crystal & space group & system & functional & remark & result & measured \\
\hline
ZrSc$_2$As$_2$Se$_2$ & Pmmm, No. 47 & biaxially strained by +4.5% in the (010) plane (tetragonal {001}) & AM05 & - & DOS within ~0.4 eV of E$_F$ 0.414 states/eV per atom & - \\
Cu2Al3 & R-3m & Au substituting for Cu, 12.5% Au & DFT-PBE & - & DOS within ~0.4 eV of E$_F$ 0.323 states/eV per atom & - \\
PdCu3 & P4/mmm & neutral Cu vacancy (site 1 of 2), under -2% of biaxial strain in the (001) plane, 32-atom cell & DFT-PBEsol & - & DOS within ~0.4 eV of E$_F$ 0.362 states/eV per atom & - \\
In$_2$Ag$_3$Cd$_3$ & Fmmm, No. 69 & - & DFT-r2SCAN & - & DOS within ~0.4 eV of E$_F$ 0.310 states/eV per atom; excess enthalpy over a mechanical mixture of Pm$\bar{3}$m Ag$_3$In and Pm$\bar{3}$m Cd$_3$In 9.112 meV per atom & - \\
TiZr$_2$NbSi$_4$ & Pm, No. 6 & - & WC & - & DOS within ~0.4 eV of E$_F$ 0.436 states/eV per atom & - \\
LaCu2Si2 & I4/mmm & - & DFT-r2SCAN & - & DOS within ~0.4 eV of E$_F$ 0.271 states/eV per atom & - \\
ZrHfSe$_2$Te$_2$ & P2/m, No. 10 & Sb-for-Te substitution (Sb$_{\mathrm{Te}}$), with 12.5% antimony & rev-vdW-DF2 & - & DOS within ~0.4 eV of E$_F$ 0.272 states/eV per atom & - \\
Mo$_2$TiWTe$_8$ & Pmm2, No. 25 & neutral Te-site vacancy (V$_{\mathrm{Te}}$) (next to 1 Mo and 2 Ti), 24-atom host supercell & rev-vdW-DF2 & - & DOS within ~0.4 eV of E$_F$ 0.265 states/eV per atom & - \\
Ti$_2$ZrHfN$_4$ & I$\bar{4}$m2, No. 119 & neutral Ti-site vacancy (V$_{\mathrm{Ti}}$) (site 2 of 2), 32-atom host supercell & r2SCAN+SOC & - & DOS within ~0.4 eV of E$_F$ 0.359 states/eV per atom & - \\
VTi$_3$Si$_8$ & C222, No. 21 & Ta-for-Ti substitution (Ta$_{\mathrm{Ti}}$) (site 2 of 2), 1 in every 6 substituted & rev-vdW-DF2 & - & DOS within ~0.4 eV of E$_F$ 0.313 states/eV per atom & - \\
zirconium diphosphide & Pnma, No. 62 & - & DFT (LDA) & - & DOS within ~0.4 eV of E$_F$ 0.179 states/eV per atom & - \\
Ga$_5$N$_2$P$_2$As & R3m, No. 160 & Mg-for-Ga substitution (Mg$_{\mathrm{Ga}}$) (site 4 of 5), with 20% magnesium & DFT-PBE & - & DOS within ~0.4 eV of E$_F$ 0.148 states/eV per atom & - \\
Ga$_4$In$_2$AsSb$_5$ & Pm, No. 6 & - & DFT-PBE & - & DOS within ~0.4 eV of E$_F$ 0.072 states/eV per atom & - \\
Pt2GeSi & Pmc21 & Ga substituting for Si, 1 in 8 & DFT-PBE & - & DOS within ~0.4 eV of E$_F$ 0.259 states/eV per atom & - \\
NbTaN & P31m, No. 157 & S-for-N substitution (S$_{\mathrm{N}}$) (site 1 of 2), 1 in every 9 substituted & DFT-r2SCAN & - & DOS within ~0.4 eV of E$_F$ 0.438 states/eV per atom & - \\
WTaGe$_2$Si$_2$ & Amm2, No. 38 & - & DFT (LDA) & - & DOS within ~0.4 eV of E$_F$ 0.275 states/eV per atom & - \\
Ti$_2$CTe$_2$ & I4/mmm, No. 139 & Sb-for-Te substitution (Sb$_{\mathrm{Te}}$), 1 in every 10 substituted & DFT (LDA) & - & DOS within ~0.4 eV of E$_F$ 0.741 states/eV per atom & - \\
V$_2$S$_2$SeTe & P3m1, No. 156 & In-for-vanadium substitution (In$_{\mathrm{V}}$) (next to 3 Se and 3 Te), with 8.33% indium & PBE+D3(BJ) & - & DOS within ~0.4 eV of E$_F$ 0.580 states/eV per atom; spin polarisation near the Fermi level -4.09 %; net spin magnetic moment per cell 9.988 μB; maximum local spin moment 1.237 μB & - \\
HfTiN & Cmmm & neutral N interstitial, 24-atom cell & WC & - & DOS within ~0.4 eV of E$_F$ 0.460 states/eV per atom & - \\
CuFeMn$_6$ & Pm$\bar{3}$, No. 200 & - & DFT-r2SCAN & doubtful & DOS within ~0.4 eV of E$_F$ 1.397 states/eV per atom & - \\
MnCo2 & P-3m1 & Ni substituting for Mn, 1 in 9 & DFT (LDA) & - & DOS within ~0.4 eV of E$_F$ 1.538 states/eV per atom & - \\
Nb$_2$Ta$_2$CN$_3$ & P3m1, No. 156 & neutral Ta-site vacancy (V$_{\mathrm{Ta}}$) (next to 3 C and 3 N), 32-atom host supercell & DFT-r2SCAN & - & DOS within ~0.4 eV of E$_F$ 0.267 states/eV per atom & - \\
CuYAs$_2$ & P4/nmm, No. 129 & Sn-for-As substitution (Sn$_{\mathrm{As}}$) (4-fold site), 1 in every 16 substituted & optB88-vdW & - & DOS within ~0.4 eV of E$_F$ 0.282 states/eV per atom & - \\
rock-salt holmium nitride & - & - & AM05+U & not the ground state & DOS within ~0.4 eV of E$_F$ 0.040 states/eV per atom; spin polarisation near the Fermi level 48.39 %; maximum local spin moment 3.955 μB & ordered moment 8.9 μB (rock salt, for Ho) \\